First-principles data

According to r²SCAN, CoPtO₂ delafossite has a density ρ of 11.61 g/cm³, an E_hull (compound itself excluded from the hull) of -113 meV atom⁻¹, a cohesive energy Ec of 5.10 eV/atom and an electronic density of states at the Fermi level N(EF) of 0.10 per eV per atom.

According to vdW-DF-cx, BiSiTe₃ in P-31m has a cell volume per atom of 32.5 A^3/atom.

At the r2SCAN+rVV10, quasi-harmonic to first order level, GaVF₆ (gallium vanadium fluoride) in R-3 shows a mean linear CTE (300–1000 K, r2SCAN) of 19.5 10⁻⁶/K, a constant-volume thermal pressure coefficient at 300 K from the r2SCAN functional of 1.86 MPa/K, a mode-averaged Gruneisen parameter ⟨γ⟩ at T = 300 K (vdW-corrected r2SCAN) of 0.648 and a r2SCAN-calculated average linear thermal expansivity at T = 300 K of 17.3 10⁻⁶/K.

At the Meep, on r2SCAN+rVV10 level, Ga₄Te (gallium telluride) in I4/m (gap: HSE06, wavelength: 193, period: 100, width: 30, height: 300) shows a wire-grid polarizer extinction ratio at 193 nm of 10.3 dB and a TM transmittance of the wire-grid polarizer at 193 nm of 20 %.